DFT results

- La8IrCu2 (space group C2/m): r²SCAN plasma energy 2.47 eV, root mean square (RMS) electron velocity on the Fermi surface 2.96 ×10⁵ m/s, ρ·λ 25.4 ×10⁻¹⁶ Ω m², lowest Drude plasma frequency 2.16 eV, highest plasma frequency ω$_p$ in any direction 2.77 eV, product of resistivity and electron mean free path along the most favourable axis 20.8 ×10⁻¹⁶ Ω m²
- Co$_4$Ti$_3$As$_4$ (space group Pm, monoclinic): r²SCAN plasma energy 1.12 eV, root mean square (RMS) electron velocity on the Fermi surface 1.47 ×10⁵ m/s, ρ·λ 61.6 ×10⁻¹⁶ Ω m², lowest Drude plasma frequency 0.71 eV, highest plasma frequency ω$_p$ in any direction 1.44 eV, product of resistivity and electron mean free path along the most favourable axis 38.9 ×10⁻¹⁶ Ω m²
- AlZnPdHf (space group F-43m, cubic): r²SCAN plasma energy 5.47 eV, root mean square (RMS) electron velocity on the Fermi surface 7.87 ×10⁵ m/s, ρ·λ 12.9 ×10⁻¹⁶ Ω m²
- Nb$_5$Ta$_5$Ti$_2$ (space group C2/m, monoclinic): r²SCAN plasma energy 3.76 eV, root mean square (RMS) electron velocity on the Fermi surface 2.60 ×10⁵ m/s, ρ·λ 10.3 ×10⁻¹⁶ Ω m², lowest Drude plasma frequency 3.54 eV, highest plasma frequency ω$_p$ in any direction 4.17 eV, product of resistivity and electron mean free path along the most favourable axis 9.13 ×10⁻¹⁶ Ω m²
- Zn$_2$ScSr (space group P4/mmm, tetragonal): r²SCAN plasma energy 4.03 eV, root mean square (RMS) electron velocity on the Fermi surface 4.33 ×10⁵ m/s, ρ·λ 14.3 ×10⁻¹⁶ Ω m², lowest Drude plasma frequency 1.71 eV, highest plasma frequency ω$_p$ in any direction 4.79 eV, product of resistivity and electron mean free path along the most favourable axis 10.4 ×10⁻¹⁶ Ω m²
- GaInBa$_2$ (space group P4/mmm, tetragonal): r²SCAN plasma energy 0.63 eV, root mean square (RMS) electron velocity on the Fermi surface 3.36 ×10⁵ m/s, ρ·λ 462 ×10⁻¹⁶ Ω m², lowest Drude plasma frequency 0.63 eV, highest plasma frequency ω$_p$ in any direction 0.64 eV, product of resistivity and electron mean free path along the most favourable axis 452 ×10⁻¹⁶ Ω m²
- MoW$_3$ (space group Cm, monoclinic): r²SCAN plasma energy 6.79 eV, root mean square (RMS) electron velocity on the Fermi surface 8.31 ×10⁵ m/s, ρ·λ 9.96 ×10⁻¹⁶ Ω m², lowest Drude plasma frequency 6.77 eV, highest plasma frequency ω$_p$ in any direction 6.82 eV, product of resistivity and electron mean free path along the most favourable axis 9.91 ×10⁻¹⁶ Ω m²
- AmNp$_2$O$_6$ (space group P-3m1, trigonal): r2SCAN+U plasma energy 1.29 eV, root mean square (RMS) electron velocity on the Fermi surface 1.89 ×10⁵ m/s, ρ·λ 57.7 ×10⁻¹⁶ Ω m², lowest Drude plasma frequency 0.46 eV, highest plasma frequency ω$_p$ in any direction 1.54 eV, product of resistivity and electron mean free path along the most favourable axis 40.5 ×10⁻¹⁶ Ω m²
- Zn$_2$Pt$_2$Ca$_3$P$_4$ (space group P-3m1, trigonal): r²SCAN plasma energy 3.98 eV, root mean square (RMS) electron velocity on the Fermi surface 7.12 ×10⁵ m/s, ρ·λ 25.2 ×10⁻¹⁶ Ω m², lowest Drude plasma frequency 0.27 eV, highest plasma frequency ω$_p$ in any direction 4.87 eV, product of resistivity and electron mean free path along the most favourable axis 16.9 ×10⁻¹⁶ Ω m²
- HfMg (space group P-3m1, trigonal): r²SCAN plasma energy 3.28 eV, root mean square (RMS) electron velocity on the Fermi surface 4.21 ×10⁵ m/s, ρ·λ 20.7 ×10⁻¹⁶ Ω m², lowest Drude plasma frequency 2.20 eV, highest plasma frequency ω$_p$ in any direction 3.71 eV, product of resistivity and electron mean free path along the most favourable axis 16.7 ×10⁻¹⁶ Ω m²
- CdTb (space group Pm-3m, cubic): r²SCAN plasma energy 4.02 eV, root mean square (RMS) electron velocity on the Fermi surface 3.80 ×10⁵ m/s, ρ·λ 13.2 ×10⁻¹⁶ Ω m², transport spin polarization -6 %
- In$_4$CuPtSr$_2$ (space group Amm2, orthorhombic): r²SCAN plasma energy 4.28 eV, root mean square (RMS) electron velocity on the Fermi surface 6.59 ×10⁵ m/s, ρ·λ 19.0 ×10⁻¹⁶ Ω m², lowest Drude plasma frequency 3.67 eV, highest plasma frequency ω$_p$ in any direction 4.59 eV, product of resistivity and electron mean free path along the most favourable axis 17.0 ×10⁻¹⁶ Ω m²
- InZrSc (space group P6$_3$/mmc, hexagonal): r²SCAN plasma energy 1.50 eV, root mean square (RMS) electron velocity on the Fermi surface 2.25 ×10⁵ m/s, ρ·λ 52.0 ×10⁻¹⁶ Ω m², lowest Drude plasma frequency 1.43 eV, highest plasma frequency ω$_p$ in any direction 1.62 eV, product of resistivity and electron mean free path along the most favourable axis 47.3 ×10⁻¹⁶ Ω m²
- PdFrPo (space group C2/m, monoclinic): r2SCAN+rVV10 plasma energy 2.88 eV, root mean square (RMS) electron velocity on the Fermi surface 5.85 ×10⁵ m/s, ρ·λ 35.1 ×10⁻¹⁶ Ω m², lowest Drude plasma frequency 0.33 eV, highest plasma frequency ω$_p$ in any direction 3.85 eV, product of resistivity and electron mean free path along the most favourable axis 20.2 ×10⁻¹⁶ Ω m²
- Y$_5$Sr (space group Cm, monoclinic): r²SCAN plasma energy 1.60 eV, root mean square (RMS) electron velocity on the Fermi surface 1.81 ×10⁵ m/s, ρ·λ 38.7 ×10⁻¹⁶ Ω m², lowest Drude plasma frequency 0.81 eV, highest plasma frequency ω$_p$ in any direction 2.22 eV, product of resistivity and electron mean free path along the most favourable axis 21.5 ×10⁻¹⁶ Ω m²
- Os$_2$Pu (space group Fd-3m, cubic): r²SCAN plasma energy 2.87 eV, root mean square (RMS) electron velocity on the Fermi surface 1.70 ×10⁵ m/s, ρ·λ 12.4 ×10⁻¹⁶ Ω m², transport spin polarization -3 %